DFT results

r²SCAN with HSE06 band edges run on α-gallium oxide (No. 167), Al_Ga center, with the pure elements as reservoirs (remark: not checked against measurements) finished: formation energy with the Fermi level at midgap = -2.98 eV, thermodynamically stable charge state at E_F = E_VBM + E_g/2 = 0.00 e
r²SCAN+rVV10 with HSE06 band edges run on 3R-molybdenum disulfide (No. 160), Al_Mo center, with the pure elements as reservoirs (remark: not checked against measurements) finished: formation energy with the Fermi level at midgap = 2.78 eV, thermodynamically stable charge state at E_F = E_VBM + E_g/2 = -1 e